DFT results

Ba2LuWO6 in Fm-3m, Sr substituting for Lu, 1 in 4; PBEsol; substitution energy: 1.88 eV
tetragonal CdCr₂S₄ in I4₁/amd, no. 141, substitutional Al impurity at the Cd site, 1 in 4; LDA (remark: doubtful: the moment doesn't fit the electron count, so bands are partly filled on this k-mesh); M_tot per cell: 24.28 μ_B; highest spin moment of any atom: 3.271 μ_B
tetragonal YbBi₂O₄I in P4/mmm, no. 123, neutral I antisite on the Bi site, 32-atom cell; r2SCAN (remark: doubtful); density of states within about 0.4 eV of the Fermi energy: 1.770 states/eV per atom
CuSeO4 in P-1, H substituting for O (site 2 of 4), 1 in 24; r2SCAN; M_tot per cell: 5 μ_B; highest spin moment of any atom: 0.704 μ_B
tetragonal Fe₅GaAl₂ in I4/mmm, no. 139, neutral vacancy on the Ga sublattice, 32-atom cell, from the pure elements; PBEsol (remark: doubtful); energy of formation: 2.95 eV
orthorhombic FeB₄, substitutional Cr impurity at the Fe site, 1 in 8; PBEsol; density of states within about 0.4 eV of the Fermi energy: 0.350 states/eV per atom
triclinic CuNb₂O₆ in P1̄, no. 2; PBEsol+U (remark: not the ground state); calculated Eg: 1.66 eV; vs measured: CuNb2O6 (phase not stated): band gap = 1.9 eV
theta-TaN, substitutional Zn impurity at the Ta site, 1 in 18; r2SCAN; unit-cell edge length a: 2.941 Å; lattice parameter c: 2.870 Å; average distance from the dopant site to its 6 nearest neighbors: 2.310 Å; relative change in mean atomic volume: -0.158 %
cubic LiI in Fm3̄m, no. 225, (110)-oriented surface, 10.5 Å film; PET-MAD-S 1.6 (machine-learned potential); γ_surf: 0.23 J/m^2
Ta2Mo in P-3m1; r2SCAN; unit-cell edge length a: 4.600 Å; lattice parameter c: 5.596 Å; ρ_calc: 14.83 g/cm³; mean NN distance: 2.788 Å; minimum nearest-neighbour distance: 2.782 Å
imiterite Ag₂HgS₂, (010)-oriented surface, 3.9 Å film; HSE12s; EA: 3.65 eV
tetragonal AuAl₈ in I4/mmm, no. 139, (001)-oriented surface, 8.0 Å film; HSE03 (remark: doubtful: it includes the strain energy of another functional's geometry); γ_surf: 0.99 J/m^2
cubic Ba₂PoMnO₆ in Fm3̄m, no. 225; vdW-DF-C09 (remark: not the ground state); conduction-band effective mass: 0.32 m0
cubic NbIr₃ in Pm3̄m, no. 221, substitutional Rh impurity at the Ir site, 1 in 24; r2SCAN; substitution energy: 0.12 eV
orthorhombic AgCuS in Cmcm, no. 63, neutral Cu antisite on the Ag site, 24-atom cell, from the pure elements; optB86b-vdW (remark: doubtful: it includes the strain energy of another functional's geometry); energy of formation: 0.04 eV
scheelite SrWO4 in I41/a, Lu substituting for Sr, 10% Lu; MS-PBEl (remark: doubtful: differences from other cells or methods may come from unequal k-meshes, smearings or other settings); highest spin moment of any atom: 0.135 μ_B
chalcopyrite CuGaSe₂, substitutional As impurity at the Se site, 1 in 16; MACE-MPA-0 (machine-learned potential); substitution energy: 0.95 eV
tetragonal Fr₂PtH₂ in I4/mmm, no. 139; r²SCAN+SOC; conduction-band effective mass: 0.35 m0
tetragonal Ti₃RhPt₂ in P4/mmm, no. 123, (101)-oriented surface, 10.9 Å film; WC; work function Φ: 4.16 eV
Ga5P2Sb3 in R3m; PBEsol; V/N: 25.1 Å³ per atom
RuPt in P4/nmm, neutral Ru-on-Pt antisite, 36-atom cell; r²SCAN+SOC; density of states within about 0.4 eV of the Fermi energy: 0.941 states/eV per atom
monoclinic CaLaCuTe₃ in P2₁/m, no. 11; r²SCAN+rVV10 (remark: doubtful); orientationally averaged effective hole mass (harmonic average): 0.638 m0
orthorhombic RbKAlF₅ in Pmmm, no. 47, neutral native Rb interstitial, 32-atom cell; HSE06; calculated widest band gap in the vicinity of the Fermi level: 8.178 eV; calculated E_LUMO − E_HOMO: 0.000 eV
monoclinic Si₄SOSe₆ in Cm, no. 8; rVV10; V/N: 26.2 Å³ per atom